Computed values

formula	case	functional	remark	result
amorphous oxide of Ga and Zn in the atomic ratio 1:1	O atom (bonded to 2 Ga and 2 Zn; 2.85 Å from the defect) at interstitial H (charge -1; as a hydroxyl; nearest metals Zn at 2.3 Å, Zn at 2.5 Å, Zn at 2.6 Å, Zn at 2.6 Å and Ga at 2.8 Å)	LAK on r²SCAN geometries	such values missed their lab check; a learned potential made the glass; metals trap two of the electrons	¹⁷O C_Q 3.13 MHz
amorphous oxide of In and Ga in the atomic ratio 2:1	O atom (neighbours Ga at 1.93 Å (which has 5 O), In at 2.13 Å (5 O), In at 2.14 Å (5 O); 2.8 Å from the defect) at an O vacancy (charge 0; the missing O was bonded to 2 In and 1 Ga; nearest metals Ga at 1.7 Å, In at 1.9 Å, In at 2.4 Å, In at 3.0 Å and Ga at 3.1 Å)	HSE06 on r²SCAN geometries	such values missed their lab check; a learned potential made the glass	¹⁷O C_Q 4.43 MHz; asymmetry parameter η of the electric field gradient tensor 0.26
amorphous oxide of Ga and Zn in the atomic ratio 2:1	O atom (bonded to 2 Ga and 1 Zn; 2.92 Å from the defect) at an O vacancy holding one H (charge -1; as H on metal; the missing O was bonded to 3 Ga; nearest metals Ga at 1.5 Å, Ga at 1.7 Å, Ga at 2.1 Å, Zn at 3.6 Å and Ga at 3.6 Å)	HSE06 on r²SCAN geometries	such values missed their lab check; a learned potential made the glass; metals trap two of the electrons; the sign means little, as η is near 1	¹⁷O C_Q -5.00 MHz